- the reaction Ru(Me-amd)* + H* → Ru* + HMe-amd* on Al-terminated RuAl(100), HMe-amd: N,N'-dimethylacetamidine, Me-amd: N,N'-dimethylacetamidinate: RPBE//rev-vdW-DF2 (remark: this method puts whole depositions too far uphill) reaction energy E$_{rxn}$, non-interacting separate adsorbates -0.18 eV
- the gas-phase reaction TiCp2Cl2 → TiCp2Cl + Cl: a collision-limit estimate on CCSD(T)//PBE0-D3(BJ) (remark: not checked against measurements) upper bound on log10(k∞/s⁻¹) at 200 °C -17.5, upper bound on log10(k∞/s⁻¹) at 300 °C -11.4, upper bound on log10(k∞/s⁻¹) at 400 °C -7.1